{"compound": "Ce2Si3", "space_group": "Imm2, #44", "method": "r2SCAN", "ρ [g/cm3]": 5.10, "decomposition energy ΔE_d (compound minus competing phases) [meV per atom]": 67, "atomization energy per atom [eV per atom]": 5.05, "density of states at the Fermi level [per eV per atom]": 0.63}
{"compound": "CaPt3", "space_group": "Pm-3m, #221", "system": "B_i", "method": "r2SCAN", "binding energy E_b of one inserted B atom [eV]": 2.07, "excess volume of the cell with one added B atom over the pristine cell [Å^3]": 8.5, "Δμ_tot of the cell upon incorporation of a single B atom [Bohr magnetons]": 0.00}
{"compound": "MoGeSi", "space_group": "I4mm, #107", "system": "H_i", "method": "r2SCAN", "binding energy E_b of one inserted H atom [eV]": -1.07, "excess volume of the cell with one added H atom over the pristine cell [Å^3]": 2.9}
{"compound": "(110)-oriented Sc4WRu5 surface", "space_group": "P4/m, #83", "method": "r2SCAN", "E_vac − E_F [eV]": 3.46}
{"compound": "Na2CaMg(PO4)2", "space_group": "P21/c", "method": "r2SCAN", "shear modulus G [GPa]": 51, "Young's modulus [GPa]": 130}
{"compound": "Ti2Ni3Si", "space_group": "P63/mmc, #194", "method": "r2SCAN", "incompressibility [GPa]": 198}
{"compound": "Hg3As4O12I2", "space_group": "C2/m", "method": "r2SCAN+rVV10", "magnetic moment [μB per atom]": 0.00}
{"compound": "Cr5O12", "space_group": "P213, #198", "method": "r2SCAN+U", "enthalpy of formation [eV per atom]": -1.83, "experimental value": "Cr5O12 (Pbcn): formation enthalpy = -2935.1 kJ/mol (298 K)"}
{"compound": "Ba2PaSb3", "space_group": "C2/m, #12", "method": "r2SCAN", "electronic dielectric permittivity ε_el (r2SCAN meta-GGA)": 12.78}
{"compound": "Cu6SnO8", "space_group": "Fm-3m, #225", "method": "r2SCAN+U", "magnetic moment [μB per atom]": 0.00}
{"compound": "KZr2Se4", "space_group": "P21/m, #11", "method": "r2SCAN+rVV10", "enthalpy of formation [eV per atom]": -1.64}
{"compound": "Cu3Hg2I7", "space_group": "C2221, #20", "method": "HSE06", "computed VBM–CBM gap [eV]": 1.54}